DFT results

Crystal	Symmetry	Functional	Formation energy from the elements [eV atom⁻¹]
Y3Pd5Ga6	#59	r²SCAN	-0.8
Zr2OsPdSb2	#122	r²SCAN	-0.8
Y3CoPt	P21/c	r²SCAN	-0.5
ZrCuZn	#71	r²SCAN	-0.2
RbLaTe2O8	#15	r²SCAN	-1.9
KVOF3	#62	r2SCAN+U	-3.0
TaNiSe3	#11	r2SCAN+rVV10	-0.6
Ag3AlSn	#11	r²SCAN	0.1